Simulation summary

- an extra F atom in amorphous Ta36Si14N50, in one cell, at the most stable site, with nearby atoms Ta 2.07, Ta 2.09, N 2.49 Å away: r2SCAN (remark: a learned potential made the glass) lowest of the three local vibrational mode (LVM) frequencies of F in the frozen host 327 1/cm, median of the three fluorine vibration frequencies in the frozen-host approximation 411 1/cm, ω_max of the three F vibrational modes in the frozen-host approximation 432 1/cm
- one additional F atom incorporated in an amorphous TaN matrix, in one cell, at the most stable site, with nearby atoms Ta 2.16, Ta 2.25, Ta 2.39, N 2.44, N 2.47 Å away: r2SCAN (remark: a learned potential made the glass) lowest of the three local vibrational mode (LVM) frequencies of F in the frozen host 252 1/cm, median of the three fluorine vibration frequencies in the frozen-host approximation 286 1/cm, ω_max of the three F vibrational modes in the frozen-host approximation 416 1/cm
- one additional F atom incorporated in an amorphous WN matrix, in one cell, at the highest saddle of the easiest endless path, with nearby atoms W 1.94, N 2.13, W 2.35 Å away: r2SCAN (remark: a learned potential made the glass; no mode is imaginary here, as the unstable one also moves the host) lowest of the three local vibrational mode (LVM) frequencies of F in the frozen host 163 1/cm, median of the three fluorine vibration frequencies in the frozen-host approximation 233 1/cm, ω_max of the three F vibrational modes in the frozen-host approximation 636 1/cm
- interstitial F in the subsurface of Si-terminated NiSi2(111), F areal density 2.0 nm⁻², energetically preferred site in the top 2.58 Å of the solid: rev-vdW-DF2 smallest of the three fluorine vibration frequencies in the rigid-lattice approximation 242 1/cm, frequency ν of the second stiffest of the three localized F modes with the host held fixed 262 1/cm, F vib. freq. (fixed host, max. of 3 modes) 385 1/cm
- subsurface interstitial F under the Ni/Si-terminated NiSi(111) surface, axes b < a < c, 1.3 F atoms/nm², most stable site 2.15 to 4.3 Å deep: rev-vdW-DF2 (remark: a host atom moved far off its site) smallest of the three fluorine vibration frequencies in the rigid-lattice approximation 158 1/cm, frequency ν of the second stiffest of the three localized F modes with the host held fixed 188 1/cm, F vib. freq. (fixed host, max. of 3 modes) 368 1/cm
- activated complex for fluorine diffusion into the silicon-terminated (111) face of CoSi2, 2.0 × 10¹⁴ F atoms/cm², between the preferred adsorption site and the preferred site up to 2.58 Å below the surface: rev-vdW-DF2 (remark: the saddle leads to a state with a displaced host atom) F vib. freq. (fixed host, lower of 2 modes ⊥ to path) 228 1/cm, higher frequency of the two F modes orthogonal to the reaction coordinate in a rigid host 375 1/cm
- one additional F atom incorporated in an amorphous Ti42Si8N50 matrix, in one simulation cell, at the energetically most favorable site, 2.08, 2.30, 2.31 and 2.52 Å from neighboring Ti atoms: r2SCAN (remark: a learned potential made the glass) lowest of the three local vibrational mode (LVM) frequencies of F in the frozen host 155 1/cm, median of the three fluorine vibration frequencies in the frozen-host approximation 288 1/cm, ω_max of the three F vibrational modes in the frozen-host approximation 344 1/cm
- transition state for diffusion of F into the Si-terminated C54-TiSi2(111) surface, axes a < b < c, the most weakly bound atom of an adsorbed layer of 4.4 F atoms/nm² (3 per cell), with the others left on the surface, between its most stable site on the surface and that up to 2.15 Å deep: rev-vdW-DF2 (remark: the clean surface is partly reconstructed; the saddle leads to a state with another adatom moved) F vib. freq. (fixed host, lower of 2 modes ⊥ to path) 317 1/cm, higher frequency of the two F modes orthogonal to the reaction coordinate in a rigid host 455 1/cm
- an extra F atom in amorphous W2N, in one cell, at the most stable site, with nearby atoms W 2.15, W 2.19, W 2.37 Å away: r2SCAN (remark: a learned potential made the glass) lowest of the three local vibrational mode (LVM) frequencies of F in the frozen host 240 1/cm, median of the three fluorine vibration frequencies in the frozen-host approximation 335 1/cm, ω_max of the three F vibrational modes in the frozen-host approximation 407 1/cm
- F* on Ir(111), F at its most stable site, 1.7 atoms/nm²: rev-vdW-DF2 smallest of the three fluorine vibration frequencies in the rigid-lattice approximation 95 1/cm, frequency ν of the second stiffest of the three localized F modes with the host held fixed 98 1/cm, F vib. freq. (fixed host, max. of 3 modes) 500 1/cm
- transition state for diffusion of F into the Al-terminated γ-TiAl(110) surface, indices of the four-atom cell, 1.5 F atoms/nm², between its most stable site on the surface and that up to 2.15 Å deep: rev-vdW-DF2 F vib. freq. (fixed host, lower of 2 modes ⊥ to path) 248 1/cm, higher frequency of the two F modes orthogonal to the reaction coordinate in a rigid host 488 1/cm
- F adatom on the Si-terminated IrSi(011) surface, axes b < a < c, the most weakly bound atom of an adsorbed layer of 10.2 F atoms/nm² (8 per cell), with the others left on the surface, most stable site: rev-vdW-DF2 (remark: metastable, as a structure with another adatom moved lies lower) smallest of the three fluorine vibration frequencies in the rigid-lattice approximation 101 1/cm, frequency ν of the second stiffest of the three localized F modes with the host held fixed 218 1/cm, F vib. freq. (fixed host, max. of 3 modes) 652 1/cm